orthorhombic AlScN2 [Pmc21], neutral N vacancy (V(N)) (4-fold site), 32-atom supercell, referenced to the pure elements; DFT-PBEsol; defect formation energy 4.1 eV